HfSnS4 (P-3m1) by LDA (VWN) => calculated Eg (direct) 1.447 eV
O1-NiO2, -0.5% (0001) biaxial strain by PBE0 => calculated Eg (direct) 3.214 eV
Y3In4AlN8 (C222), uniaxial strain ε = +4.5% along [100] by HSE06@PBE => calculated Eg (direct) 1.883 eV
ZnCd5Te6 (P31m), +2% (0001) biaxial strain by PBEsol+D3 => calculated Eg (direct) 0.564 eV